First-principles data

compound & system & functional & remark & transition-state N–Si bond length for the bond being broken [Å] & ν‡ (magnitude of the imaginary frequency, fixed slab) [cm-1] & q$_{Bader}$(ads) at the TS [e] & ZPE(TS) − ZPE(reactant state) [eV] \\
\hline
the reaction SiH3N(CH3)2* → N(CH3)2* + SiH3* on Ni-terminated δ-Ni2Si(100) (axes b < a < c) precovered with 2.9 CH2CHCH2 per nm² & 1.05 nm² cell & rev-vdW-DF2 & the barrier may be too high, as the path starts above the reactants' lowest state; the layer rearranges into a higher form than its reference, and a lower one may exist & 2.63 & 92 & -0.54 & 0.04 \\
surface step Si(CH$_{3}$)$_{3}$(N(C(CH$_{3}$)(NCH$_{3}$))(CH$_{3}$))* → Si(CH$_{3}$)$_{3}$* + Me-amd* on Co(0001) & Me-amd: N,N'-dimethylacetamidinate & rev-vdW-DF2 & - & 2.20 & 191 & -0.48 & -0.05 \\
the reaction SiBr2N(CH3)2* → N(CH3)2* + SiBr2* on Si-terminated Mo5Si3(110) & - & rev-vdW-DF2 & - & 2.82 & 157 & -0.79 & -0.07 \\